Calculated properties

1. Zr2Sc5Pb2N6 [P63/mmc]: r²SCAN+rVV10 bulk modulus 127 GPa
2. Al5Mn4Si3 [Cm]: r2SCAN bulk modulus 172 GPa
3. Ru3Ge [C2/m]: LDA formation energy per atom -0.03 eV per atom
4. Na2Cu(SO4)2 [C2/m]: r²SCAN+U max. atomic moment 0.71 μB, saturation magnetization 0.00 T, energy by which FM order is favored over the best competing order -11 meV per magnetic atom